yttrium niobate (P2/c) by MACE-MPA-0+D3(BJ) (machine-learned potential) (remark: without LO-TO splitting) -> top optical phonon 765 cm⁻¹ [lab value: YNbO4 (M fergusonite (monoclinic), C2/c): highest zone-centre phonon 815 cm⁻¹ (powder, Raman-active modes only, Raman spectroscopy)]
strontium metatantalate (P4/mmm) by DFT (r2SCAN) -> lowest optical phonon at the zone centre (negative if imaginary) 65.18 cm⁻¹
LaYGaAl (F-43m) by DFT-LDA -> energy of formation -0.49 eV per atom
rock-salt MgSe (Fm-3m), -2.25% uniaxial strain along [111] by DFT (r2SCAN) -> lattice constant a 5.441 Å, density 4.260 g/cm³, mean distance to the nearest neighbour 2.721 Å, shortest distance from Se to its first shell of neighbours 2.721 Å, longest distance from Se to its first shell of neighbours 2.721 Å, mean transverse strain 0.497 % [lab value: unstrained MgSe (rock salt, Fm-3m): density 4.21 g/cm³; unstrained MgSe (rock-salt, Fm-3m): a = 5.45 Å (298 K)]